{"formula": "reaction Ru(acac)3* → Ru(acac)2* + acac* on Al-terminated RuAl(100) precovered with 11.2 H per nm²", "case": "1.61 nm² cell, acac: acetylacetonate", "xc": "r2SCAN+rVV10//rev-vdW-DF2", "remark": "the same calculation in rev-vdW-DF2 missed its lab check on clean surfaces' barriers", "intrinsic activation energy of the surface step, from the adsorbed reactant [eV]": 0.71}
{"formula": "α-quartz SiO2(10-10) with 7.6 vicinal silanols per nm², after adsorbing 1.5 HCl per nm²", "case": "A = 1.31 nm² per surface cell", "xc": "rev-vdW-DF2//r2SCAN+rVV10", "vacuum-level shift ΔE_vac from the unmodified surface, with the slab-interior potential as reference [eV]": 0.04}
{"formula": "the gas-phase reaction Hf(MeCp)2(CH3)2 + cyclo[OSiH2OSiH2OSiH2] → Hf(OSiH2OSiH2OSiH2(cyclo[C(CH3)CHCHCHCH]))(MeCp)(CH3)2", "case": "second reactant: a molecular model of a siloxane ring of three Si; surface modeled: silica", "xc": "transition-state theory with Eckart tunneling on PW6B95-D3(BJ)//ωB97X-D3(BJ)", "remark": "not checked against measurements; another of the model's groups binds in the highest saddle, which may lie too low", "log10 of the high-pressure-limit rate constant (cm³ molecule⁻¹ s⁻¹) at 100 °C": -41.1, "log10 of the high-pressure-limit rate constant (cm³ molecule⁻¹ s⁻¹) at 200 °C": -35.8, "log10 of the high-pressure-limit rate constant (cm³ molecule⁻¹ s⁻¹) at 300 °C": -32.3, "log10 of the high-pressure-limit rate constant (cm³ molecule⁻¹ s⁻¹) at 400 °C": -29.8}
{"formula": "interstitial C at the coincidence interface of tetragonal MoSi2(110) with O-terminated α-quartz SiO2(0001)", "case": "one solute atom per 1.59 nm², matched at 9:7 surface cells, rotated by 19°, SiO2 strained by 4.4% and 4%", "xc": "PBEsol", "remark": "not checked against measurements; an idealized interface, with no sites tried inside the SiO2; the partner has distorted", "segregation energy at the most stable site, relative to an interstitial site in bulk MoSi₂ (negative = favourable) [eV]": -4.16}
{"formula": "CC(O)CHC(CF2)O adsorbed on Al/Cu-terminated θ-CuAl2(101)", "xc": "optB88-vdW//rev-vdW-DF2", "remark": "the same calculation in rev-vdW-DF2 missed its lab check", "ΔE_form (ref. CH₄(g), H₂O(g), HF(g), H₂(g)) [eV]": 7.04}
{"formula": "aqueous [Sc(C2HO4)(H2O)5]²⁺", "case": "distorted pentagonal bipyramidal, singlet, ligand bound by 2 carboxyl O, protonated at carboxyl O; ligand, in any protonation state: oxalate", "xc": "ωB97M-V/SMD//B3LYP-D4 with no outer waters", "ε_HOMO [eV]": -10.905, "LUMO level (possibly a diffuse orbital) [eV]": 0.052, "solvation free energy (continuum model) [kJ/mol]": -949.8, "electric dipole moment with respect to the center of mass [D]": 20.33}
{"formula": "H interstitial near the interfaces of ZrO₂ on SiO₂ on Si(001)", "case": "d = 0.7 Å into a-SiO₂ from the first SiO₂/ZrO₂ interface (interface 2), 1×O in the +1 state, 1×Zr in the -1 state", "xc": "TASK", "remark": "one site in one model; the H stays a proton, with its electrons on the stack's own atoms; its depth differs with its charge; the same calculation in HSE06 missed its lab check", "U_eff (q = 0) [eV]": -4.71}
{"formula": "Nb₃Al (triniobium aluminide)", "sg": "Pm3̄n", "case": "random substitution of niobium by aluminum, concentration 8% on the niobium sublattice, 6.2 per 100 sites overall, frozen ions, orientationally averaged", "xc": "LDA + Kubo-Greenwood on PBEsol geometries", "electrical resistivity in the T → 0 limit [μΩ·cm]": 73.7, "ρ_res/c (c = defect concentration) [μΩ cm per % of sites]": 12}
{"formula": "Re (rhenium)", "sg": "P6₃/mmc", "case": "under [21̄1̄0] uniaxial tensile stress", "xc": "PBEsol", "remark": "in r2SCAN the structure is unstable, or nearly so, even before it's strained", "true tensile stress at 1% strain [GPa]": 4.73, "true tensile stress at 2.5% strain [GPa]": 10.9, "true tensile stress at 5% strain [GPa]": 16.8, "true tensile stress at 7.5% strain [GPa]": 20.0, "true tensile stress at 8.8% strain [GPa]": 21.5, "true tensile stress at 9.4% strain [GPa]": 21.9}
{"formula": "amorphous In-Ga mixed oxide with a molar In-to-Ga ratio of 1:1", "case": "In atom (with a share of the trapped electrons; neighbours O at 2.10, 2.18, 2.29, 2.35 and 2.39 Å; nearest metal In at 2.79 Å; 2.73 Å from the defect) at interstitial H (charge -1; as a hydroxyl; nearest metals Ga at 2.3 Å, Ga at 2.6 Å, In at 2.6 Å, Ga at 2.7 Å and In at 2.7 Å)", "xc": "r²SCAN", "remark": "not checked against measurements; a learned potential made the glass; metals trap two of the electrons, and in HSE06 such forms are almost never as stable as charge +1; includes a lasting rearrangement of the glass; without the cell's charged background, about 0.2 eV higher per unit of positive charge; with the core hole its sign may differ", "In 1s BE shift (initial state only) vs. mean In BE of the defect-free film [eV]": 0.26, "initial-state indium 1s core-electron binding energy minus that of the same atom without the defect [eV]": 0.33}
{"formula": "(Mg, Hf)-codoped w-AlN with Mg on 8.33% and Hf on 8.33% of cation sites", "case": "(0001)-oriented film at 0% epitaxial strain, biaxial, one Al₄₀Mg₄Hf₄N₄₈ special quasirandom structure, uniform switching through the hexagonal layered (h-BN-type) phase", "xc": "r2SCAN+rVV10", "remark": "not checked against measurements", "activation barrier for ferroelectric switching [meV per formula unit]": 323.4, "relative energy of the reversed state (initial state = 0, dopants not redistributed) [meV per formula unit]": 4.2, "spontaneous polarisation along c, taken as half the switched charge [μC cm⁻²]": 124.3}
{"formula": "TaN (tantalum mononitride)", "sg": "P6̄2m", "case": "Inᵢ", "xc": "RPBE on r2SCAN geometries", "remark": "not checked against measurements; may not be converged with the cell's size; it pushes an atom of N off its site", "solution energy of In relative to bulk In [eV]": 11.44}
{"formula": "Cr atom inserted into amorphous Si₃N₄", "case": "q = +2 e, Fermi level in mid-gap, arithmetic mean over the global-minimum sites of the cells", "xc": "PBEsol on r2SCAN geometries", "remark": "not checked against measurements; a learned potential made the glass; the guest binds to a flaw of the glass in some cells; the glass settled further in some cells", "solution energy referenced to bulk Cr [eV]": 1.62, "dissolution energy with respect to a free Cr atom [eV]": -3.13}
{"formula": "adsorbed W atom on the Si termination of C11b WSi₂(101)", "case": "unreconstructed surface, lowest-energy termination", "xc": "PBEsol + transition-state theory with r2SCAN vibrations", "remark": "the same calculation in r2SCAN missed its lab check on pure metals' adatoms; a lower path may exist; this ideal face wouldn't be stable in equilibrium", "log10 of the single-defect diffusivity transverse to [010] in cm² s⁻¹ at 300 °C": -18.7}
{"formula": "the reaction CH3NC(CH3)NCH2* → CH3NC(CH3)N* + CH2* on Sc/Si-terminated ScSi(010) (axes c < a < b)", "xc": "harmonic transition-state theory on r2SCAN+rVV10//rev-vdW-DF2", "remark": "the same calculation in rev-vdW-DF2 missed its lab check on barriers", "base-10 logarithm of the forward reaction rate constant in s⁻¹ at 200 °C": -0.6, "base-10 logarithm of the forward reaction rate constant in s⁻¹ at 300 °C": 1.9, "base-10 logarithm of the forward reaction rate constant in s⁻¹ at 400 °C": 3.7, "log10 of the backward rate constant in site⁻¹ s⁻¹ at 300 °C and unit coverages": -1.1, "log10 of the probability of reaction per surface impingement from the gas at 300 °C": 0.0}
{"formula": "single Cd atom on free-standing monolayer 1H-WSe₂ with a V_WSe3 vacancy complex (one W and three neighbouring Se, cut from the upper face)", "xc": "HSE06+rVV10 on r2SCAN+rVV10 geometries", "remark": "not checked against measurements; leaving the opening costs more", "activation energy for passing through the sheet from above, starting from the landing site [eV]": 0.41, "permeation barrier through the sheet from the lower side, relative to the adsorption site where the atom lands [eV]": 0.20}
{"formula": "amorphous Ga-Zn oxide (Ga:Zn = 2:1)", "case": "O atom (bonded to 2 Ga and 1 Zn; 3.27 Å from the defect) at an O vacancy (charge +2; the missing O was bonded to 2 Ga and 1 Zn; nearest metals Ga at 2.0 Å, Ga at 2.4 Å, Zn at 2.9 Å, Ga at 3.0 Å and Zn at 3.7 Å)", "xc": "r²SCAN", "remark": "such values missed their lab check; a learned potential made the glass; includes a lasting rearrangement of the glass", "¹⁷O quadrupolar coupling constant C_Q [MHz]": 4.50, "quadrupolar asymmetry": 0.88}
{"formula": "hydroxylated monoclinic ZrO2(001), with 7.5 bridging OH per nm²", "case": "surface Zr atom (bonded to 6 O, and to N of the adsorbate; 1.0 Å below the adsorbate-free surface's top heavy atom) beside the adsorbed product of the step O-H* + Zr(NMe2)4 → O-Zr(NMe2)3* + HNMe2, coverage 0.93 per nm²", "xc": "r2SCAN+rVV10", "remark": "the product may have lower forms", "shortest Zr-O bond distance [angstrom]": 2.03, "maximum Zr–O bond length [angstrom]": 2.37, "Zr–N bond length to the adsorbate [angstrom]": 2.52}
{"formula": "amorphous In-Zn mixed oxide with a molar In-to-Zn ratio of 1:2", "case": "O atom (bonded to 2 In and 2 Zn; 3.59 Å from the defect) at an O vacancy holding one H (charge -1; as H on metal; the missing O was bonded to 2 In and 2 Zn; nearest metals In at 1.9 Å, Zn at 2.1 Å, Zn at 2.1 Å, In at 2.2 Å and Zn at 3.5 Å)", "xc": "HSE06 on r2SCAN geometries", "remark": "such values missed their lab check; a learned potential made the glass; it may ionize in a larger cell; metals trap two of the electrons, and in HSE06 such forms are almost never as stable as charge +1", "¹⁷O quadrupolar coupling constant C_Q [MHz]": 1.77}
{"formula": "Zn at the Σ5 (001) twist boundary in face-centred cubic Ir", "case": "lowest-energy site, one solute atom per 0.74 nm²", "xc": "r²SCAN", "smallest Zn-Ir spacing around the Zn solute [angstrom]": 2.77, "q_Bader of the Zn solute [e]": 0.69, "Voronoi cell volume of the Zn solute [Å^3]": 16.0}
{"formula": "amorphous In-Ga-Zn oxide (In:Ga:Zn = 2:1:3)", "case": "O atom (neighbours Zn at 1.94 Å (which has 5 O), Zn at 1.95 Å (4 O), Zn at 1.98 Å (4 O), Ga at 2.24 Å (5 O)), defect-free, quenched sample 5, 1 eV broadening, energy scale calibrated to ZnO's measured peak", "xc": "LAK with a full core hole on r2SCAN geometries", "remark": "such values missed their lab check; a learned potential made the glass", "X-ray absorption onset E_onset at the O K edge (0.25 Mb criterion) [eV]": 531.91, "intensity-weighted mean energy of the O K-edge absorption (528–548 eV) [eV]": 538.51, "energy position of peak 1 of 2 in the O K-edge X-ray absorption near-edge structure [eV]": 534.5, "energy of the 2nd of 2 peaks in the O K-edge XANES [eV]": 541.9}
{"formula": "dissociation of adsorbed SiClI₂ into adsorbed SiClI and I on Mo/Si-terminated tetragonal MoSi₂(110)", "xc": "harmonic transition-state theory on rev-vdW-DF2", "remark": "this method missed its lab check on barriers; further bonds break past the saddle", "log10 of the backward rate constant in site⁻¹ s⁻¹ at 300 °C and unit coverages": 10.7}
{"formula": "zinc-blende ZnSe", "sg": "F-43m", "case": "Sb on Se's site, charge -1, no free-carrier scattering, 1e20 defects/cm³", "xc": "PBEsol (partly with r2SCAN force constants) + T-matrix and Boltzmann transport", "remark": "the same calculation in r2SCAN missed its lab check on dopants that give free carriers; the defect's scattering is probably a little low; the change in the bonds probably reaches beyond the atoms calculated", "κL (300 K, boundary MFP 20 nm) [W/m-K]": 3.45, "κL (300 K, boundary MFP 100 nm) [W/m-K]": 6.74, "κL (300 K, boundary MFP 1000 nm) [W/m-K]": 11.8}
{"formula": "RhAl (rhodium aluminide)", "sg": "Pm3̄m", "case": "Ni_{Al}, chemical potentials bounded by the elemental phases or spontaneous vacancy formation, competing compounds not considered", "xc": "RPBE on r2SCAN geometries", "remark": "not checked against measurements", "Ni impurity formation energy in the Rh-rich limit, referenced to bulk Ni [eV]": -0.31, "Ni impurity formation energy in the Al-rich limit, referenced to bulk Ni [eV]": 1.28}
{"formula": "amorphous In-Zn oxide (In:Zn = 2:1)", "case": "O atom (of those within 4 Å) whose 1s level changes most at an O vacancy holding one H (charge +1)", "xc": "r2SCAN ΔSCF", "remark": "not checked against measurements; a learned potential made the glass; some sites aren't minima in HSE06; some sites include a lasting rearrangement of the glass", "O 1s ΔBE spread (1σ over 24 sites) [eV]": 0.36}
{"formula": "bare CoSi2(111), ending in a Si-Co-Si trilayer", "case": "Cl atom (bonded to W, and to Si of the surface; one of 3 alike) of intact adsorbed WCl5, coverage 0.91 per nm²", "xc": "r2SCAN ΔSCF on r2SCAN+rVV10 geometries", "remark": "not checked against measurements; may be in another magnetic state; at best metastable, as a reacted form is lower", "BE(Cl 2p3/2) + Φ(adsorbate-free surface) − BE(Cl 2p3/2, Cl bonded to H in HCl gas) [eV]": -3.50, "Cl 2p3/2 BE shift, initial-state part (adsorbate-free surface WF added, reference: Cl bonded to H in gas-phase HCl) [eV]": 1.17, "electronic relaxation part of the work-function-corrected chlorine 2p3/2 XPS shift vs. Cl attached to H in HCl vapour (Φ of the adsorbate-free surface added) [eV]": -4.67}
{"formula": "amorphous In-Ga mixed oxide with a molar In-to-Ga ratio of 1:5", "case": "O atom (bonded to 1 In and 2 Ga; 3.08 Å from the defect) at an O vacancy (charge +2; the missing O was bonded to 1 In and 2 Ga; nearest metals Ga at 2.1 Å, In at 2.3 Å, Ga at 3.1 Å, Ga at 3.5 Å and In at 3.6 Å)", "xc": "LAK on r2SCAN geometries", "remark": "such values missed their lab check; a learned potential made the glass", "¹⁷O quadrupolar coupling constant C_Q [MHz]": 5.59}
{"formula": "Si0.5Ge0.5(100)-(2×1), with one Cl on each dimer atom", "case": "etch step (*Si)SiCl3 + HCl(g) → *SiH + SiCl4(g) (HCl breaking the last Si-Si back bond; once the site has reacted with 2 HCl), at the Si that starts bonded to Cl at 2.04, Cl at 2.04, Cl at 2.04 and Si at 2.38 Å, whose 2.38 Å bond breaks, 1.22 nm² cell", "xc": "r2SCAN+rVV10", "remark": "includes the strain of a crowded layer; may include the relief of strain in an etched pit; one random arrangement of the alloy", "outward dipole difference per cell, μ_final − μ_initial, between the surfaces after and before the step, with any gaseous product desorbed [e Å]": -0.01}
{"formula": "cubic scandium(III) oxide", "sg": "Ia3̄", "case": "Se_{O}, atoms exchanged with reservoirs of the pure elements", "xc": "r2SCAN with HSE06 band edges", "remark": "not checked against measurements", "midgap formation energy [eV]": 6.24, "lowest-formation-energy charge state at midgap [e]": 0.00}
{"formula": "reaction Rh(EtCp)(chd)* → Rh(cyclo[CH2CHCHCHCHCH])(EtCp)* + H* on Rh(111) precovered with 7.6 O per nm²", "case": "1.57 nm² cell, chd: 1,3-cyclohexadiene", "xc": "RPBE//rev-vdW-DF2", "remark": "the layer rearranges into a lower form than its reference; includes a transfer of charge that depends on the cell, and is probably overstated; the layer has a lower arrangement that the search missed; counts from the reactant's rearranged layer; the top may be too high, as its layer is in a higher form than the reactant's; the search may have missed a lower arrangement of the layer", "intrinsic activation energy of the surface step, from the adsorbed reactant [eV]": 0.53}
{"formula": "adsorbate-free Al(111)", "case": "reaction AlMe3 → AlMe2* + Me* (dissociative adsorption), lateral cell area of 1.10 nm²", "xc": "r2SCAN+rVV10", "remark": "this method missed its lab check on barriers", "barrier height referenced to the adsorbed state [eV]": 0.24, "TS energy vs. separated reactants [eV]": -0.44, "reverse activation barrier Ea(rev) [eV]": 0.04, "maximum uphill energy along the reaction pathway, from any state to any later one [eV]": 0.24}
{"formula": "amorphous 4:1:1 indium-gallium-zinc oxide", "case": "In atom (bonded to 6 O; 3.90 Å from the defect) at an O vacancy (charge +2; the missing O was bonded to 2 In, 1 Ga and 1 Zn; nearest metals Zn at 2.2 Å, Ga at 2.3 Å, In at 2.5 Å, In at 2.5 Å and Ga at 3.2 Å)", "xc": "HSE06 on r2SCAN geometries", "remark": "such values missed their lab check, which had only other elements; a learned potential made the glass; includes a lasting rearrangement of the glass", "¹¹⁵In NQCC (C_Q) [MHz]": -198}